Simulation summary

When a neutral In vacancy in Y10In3Sn3 [P-62m] (relative to the pure elements, supercell of 32 atoms) is calculated with PBEsol, the formation energy E_f is 2.36 eV.
We ran N12 on a neutral C vacancy in RbTlC2O6 [R-3] (relative to the pure elements, supercell of 30 atoms) (remark: doubtful: it includes the strain energy of another functional's geometry) and found that its formation energy E_f is 6.11 eV.
When a neutral S vacancy (next to 4 Pb and 2 Sn) in Pb3SnS4 [P-1] (relative to the pure elements, supercell of 32 atoms) is calculated with PBEsol (remark: doubtful), the formation energy E_f is 1.88 eV.
When a neutral N vacancy (site 1 of 2) in Hf2Nb2CN2 [Imm2] (relative to the pure elements, supercell of 35 atoms) is calculated with r²SCAN, the formation energy E_f is 2.87 eV.
When neutral interstitial P in BaMnPF [P4/nmm] (relative to the pure elements, supercell of 32 atoms) is calculated with PBEsol, the formation energy E_f is 2.00 eV.
We ran r²SCAN on a neutral Sb vacancy (site 4 of 5) in ordered InAs0.375Sb0.625 [R3m] (relative to the pure elements, supercell of 48 atoms) (remark: doubtful) and found that its formation energy E_f is 2.42 eV.
We ran HSE06 on a neutral Pd-on-Sb antisite defect (5-fold site) in La2Pd4BiSb3 [P-4m2] (relative to the pure elements, supercell of 30 atoms) (remark: doubtful: it includes the strain energy of another functional's geometry) and found that its formation energy E_f is 2.18 eV.
When a neutral Ga vacancy in LaNiGa [P63/mmc] (24-atom cell, from the pure elements) is calculated with MACE-MPA-0 (machine-learned potential), the formation energy E_f is 1.61 eV.
When a neutral As vacancy (site 2 of 2) in Rb2As3 [Fmmm] (30-atom cell, As-rich) is calculated with MACE-MPA-0 (machine-learned potential), the formation energy E_f is 0.04 eV.
When neutral interstitial As in Ga3AsSb2 [Pmm2] (relative to the pure elements, supercell of 24 atoms) is calculated with r2SCAN+rVV10 (remark: doubtful), the formation energy E_f is 2.37 eV.
When a neutral Fe vacancy (7-fold site) in Sc3Fe7Ga2 [C2/m] (relative to the pure elements, supercell of 36 atoms) is calculated with PBEsol, the formation energy E_f is 2.10 eV.
We ran TM on neutral interstitial La in La2Pd6Sn [P-3] (relative to the pure elements, supercell of 27 atoms) (remark: doubtful: it includes the strain energy of another functional's geometry) and found that its formation energy E_f is 2.26 eV.